First-principles data

formula  case  theory  remark  result
surface reaction cyclo[CCHCHCHCHCH]* → cyclo[CCCHCHCHCH]* + H* over the Al-terminated (100) plane of RuAl  -  harmonic transition-state theory on r²SCAN+rVV10//rev-vdW-DF2  the same calculation in rev-vdW-DF2 missed its lab check on barriers  lg(k_fwd/s⁻¹) at 200 °C 0.2; lg(k_fwd/s⁻¹) at 300 °C 2.4; lg(k_fwd/s⁻¹) at 400 °C 3.9; common logarithm of the rate constant of the back reaction in s⁻¹ per site, at 300 °C and unit coverages 6.7
SiO2 on polar 4H-SiC surfaces  O atom (bonded to 2 Si at 1.67 to 1.68 Å with an angle of 120°; 5.9 Å from the defect's centre; 1.0 Å into the amorphous SiO2 from the interface at the Si face (0001) of 4H-SiC) at interstitial H (charge -1; 4.7 Å into the amorphous SiO2 from the interface at the C face (000-1) of 4H-SiC) in a stack  PBEsol ΔSCF on HSE06 geometries  atoms' shifts narrowly missed their lab check; one small model of the interface  defect-induced shift in the O 1s binding energy of the same atom -0.50 eV; ΔE_B^initial(O 1s) vs. the same atom without the defect -0.50 eV; final-state relaxation contribution to the O 1s BE shift vs. the same atom with no defect 0.00 eV